Formula, Symmetry, Case, Method, Remark, Result, measured
the reaction COOH* → CO* + OH* on ZrSi2(021), -, -, non-spin-polarized r²SCAN+rVV10//rev-vdW-DF2 in VASP, the same calculation in rev-vdW-DF2 missed its lab check; these minima needn't be the lowest, "activation barrier of the forward step, referenced to the local minimum just before the saddle point 0.550 eV; reverse reaction barrier, E_b,rev, from the minimum reached by downhill relaxation from the TS to the product side 0.032 eV", -
α-cristobalite SiO2(101) with 4.9 NH2 per nm², -, "etch step (*O)SiF3 + HF(g) + H2O(g) → *OH + H2O(g) + SiF4(g) (HF breaking the last Si-O back bond, with H2O as the proton's relay; once the site has reacted with 2 HF), computational cell spanning 1.63 nm² in the surface plane", HSE06-D3(BJ)//r²SCAN+rVV10 with a CCSD(T) cluster correction, "r2SCAN+rVV10 missed its lab check on barriers; a better way to the gas may need less; a higher saddle may lie on the way; a lower path may exist; a proton is already shared or passed in the adsorbed state; the saddle covers only a later part of the step; the surface is metastable, as it has a lower form", "ΔE_overall (maximum of later-state minus earlier-state energy, incl. desorption) 1.20 eV", -
rutile SnO2, P42/mnm, "Nb on Sn's site next to Zn on Sn's site, charge 0, spin 1/2, about Cs symmetry, nucleus: Nb with 6 O at 1.84 to 2.10 Å, part of the defect, 4.91 Å from the atom with the most spin", DD-PBE0 on HSE06 geometries, not checked against measurements, ⁹³Nb quadrupolar coupling constant (C_Q) -30.9 MHz, -
elementary step cyclo[CCCH2CHCCHCH2CH]* → cyclo[CCCHCH2CHCCHCH]* + H* on the Pt(111) surface, -, -, rev-vdW-DF2, this method missed its lab check, "forward barrier E_a,fwd, referenced to the adsorbed reactant 1.05 eV", -
tetragonal P4mm PbZr0.5Ti0.5O3(001) ferroelectric capacitor with Ni(001) electrodes under short-circuit boundary conditions, -, "17 cation planes thick, ending in PbO, ordered alloy, fcc Ni strained to fit the film, single domain, planes counted from the interface that the polarization points away from", r²SCAN+rVV10, not checked against measurements; an interface reacted, DOS(E_F) of cation plane 13 9.4e-05 per eV per cation; DOS(E_F) of cation plane 14 0.00063 per eV per cation; DOS(E_F) of cation plane 15 0.0038 per eV per cation; DOS(E_F) of cation plane 16 0.017 per eV per cation; DOS(E_F) of cation plane 17 0.14 per eV per cation, -
ZrN (zirconium nitride), "Fm-3m, cubic", at a constant hydrostatic pressure of 8 GPa, DFT (r2SCAN), -, unit-cell edge length a 4.542 Å, "ZrN (NaCl type, Fm-3m) at ambient pressure: a = 4.567 Å"
amorphous In-Zn oxide (In:Zn = 1:5), -, "O atom (bonded to 1 In and 3 Zn; 3.67 Å from the defect) at interstitial H (charge +1; as a hydroxyl; nearest metals Zn at 2.2 Å, Zn at 2.3 Å, Zn at 2.5 Å, Zn at 2.8 Å and Zn at 2.9 Å)", DFT (r2SCAN), such values missed their lab check; a learned potential made the glass, ¹⁷O quadrupolar coupling constant C_Q 1.94 MHz; η (EFG) 0.72, -
NH2/NH-terminated β-Si3N4(0001) with 6.0 NH2 nm⁻² and 6.0 NH nm⁻², -, "C atom (in a molecule with no bond to the surface; bonded to 3 H and C; one of 6 alike) of intact adsorbed W(NtBu)2(NMe2)2, coverage 0.67 × 10¹⁴ cm⁻²", r²SCAN+rVV10, -, d_C-H 1.09 Å; C-C bond distance 1.53 Å; z coordinate relative to the highest non-hydrogen atom of the slab without adsorbate 3.8 Å, -
bare Ir(111), -, "band of the antisymmetric Ru-C stretch of CH bonded to two C and Ru (the lower in wavenumber of 2 such; one mode per cell) at the reacting site after the step Ru(EtCp)2 → C14H17Ru* + H* (Ru(EtCp)2 dissociates at a C-H bond of an ethyl's CH3), 1.0 nm² cell", r²SCAN+rVV10, such values missed their lab check in r2SCAN+rVV10; the product may have lower forms, ω_harm 382 cm-1; harmonic wavenumber after deuteration (H → D) 357 cm-1, -
ScAl, "Pm-3m, cubic", "Pd diffusion by exchange with a vacancy, on the Sc sublattice, in a pair with one Sc vacancy", PBEsol on r²SCAN geometries, "not checked against measurements; the whole cell distorts, so it may depend on the cell's size; an upper bound; activation energies built on it missed their lab check", "activation energy for migration in three dimensions 1.60 eV; peak energy of the highest impurity–vacancy exchange step, measured from the most strongly bound impurity–vacancy pair 1.54 eV", -
wurtzite aluminum nitride, -, "pair made of Si substituting for Al and S substituting for N, ground-state structure at each charge state q", DFT (r2SCAN), the pair may not be bound; not checked against measurements, "relaxation volume for q = +2, E_F at the VBM 10.1 Å3; ΔV_rel (q = +2, E_F = E_C) 23.6 Å3; sensitivity of the defect formation energy to biaxial tensile strain in the (001) plane, charge state +2, electron chemical potential at the VBM -10 meV/%; rate of change of the formation energy with uniaxial-stress tensile strain along [100], q = +2, Fermi energy at the valence band edge, lowest value over orientations -10 meV/%; max. dE_f/dε over orientations (uniaxial stress ∥ [100], tensile ε > 0, q = +2, E_F = E_VBM) 10 meV/%", -
Ru2Al3, "I4/mmm, tetragonal", "isolated 1.09 nm thick (110) slab, 5 atomic layers thick, [1-1-1] transport direction, T = 300 K", RPBE on rescaled r²SCAN geometries, not checked against measurements, ballistic conductance divided by width (G_b/W) 5.43 G₀/nm; area-normalized ballistic conductance 0.382 ×10¹⁵ S/m²; per-area ballistic conductance ratio (G/A)/(G/A)_bulk 1.19; conductivity relative to bulk at the same constant relaxation time 0.903, -
interstitial hydrogen just below the scandium-terminated (010) surface of ScSi, -, "axes c < a < b, the most weakly bound atom of an adsorbed layer of 10.3 H atoms/nm² (6 per cell), with the others left on the surface, most stable site up to 2.15 Å deep", RPBE on rescaled rev-vdW-DF2 geometries, the same calculation in rev-vdW-DF2 missed its lab check on pure metals, energy referenced to hydrogen adsorbed on the surface 0.59 eV, -
rhombohedral lanthanum aluminate, -, "pair made of N substituting for O and Ca substituting for La, ground-state structure at each charge state q", DD-r²SCAN, "rough, as the host's stress is far from linear; depends on the cell's size; not checked against measurements", "lowest principal value of the defect elastic dipole, q = +4, Fermi energy at the valence-band maximum (expansion positive) 1.2 eV; middle eigenvalue of the elastic dipole tensor, charge state +4, E_F at the valence band maximum (positive for lattice expansion) 15.8 eV; maximum principal elastic dipole, charge +4, E_F − E_VBM = 0 (positive for expansion) 31.4 eV", -
adsorbate-free Au(111), -, "Mo atom (in ClMoO2; bonded to 2 O and Cl, and to 3 Au of the surface) of the adsorbed product of the step MoO2Cl2 → MoO2Cl* + Cl*, coverage 0.86 × 10¹⁴ cm⁻²", PBEsol ΔSCF on r²SCAN+rVV10 geometries, "its lab check passed, but had no case like this; the real surface's full reconstruction is left out; its calibration, in a metal, may not carry over; the product may have lower forms; less sure for a transition metal in a compound", Mo 3d5/2 core-level binding energy relative to E_F (calibrated against one experimental peak) 229.71 eV, -
amorphous In-Ga-Zn-O (In:Ga:Zn = 2:3:1), -, "O atom (neighbours Ga at 1.82 Å (which has 4 O), Ga at 1.88 Å (4 O), In at 2.23 Å (6 O); 1.76 Å from the defect) at an O vacancy (charge +2; the missing O was bonded to 1 In and 2 Ga; nearest metals Ga at 1.9 Å, Ga at 2.3 Å, In at 2.5 Å, In at 3.0 Å and Ga at 3.2 Å), smeared by 1 eV, energy axis anchored to the peak position measured for ZnO", r²SCAN with a full core hole, such values missed their lab check; a learned potential made the glass, "oxygen K-edge XAS onset (0.25 Mb cross-section threshold) 532.57 eV; centre of gravity of the oxygen K-edge X-ray absorption spectrum over 528–548 eV 538.40 eV; energy of the 1st of 3 peaks in the oxygen K-edge X-ray absorption spectrum 535.0 eV; E_peak (O K-edge XAS, 2nd of 3 peaks) 537.5 eV; O K-edge XAS peak energy E_peak (3rd of 3) 540.6 eV", -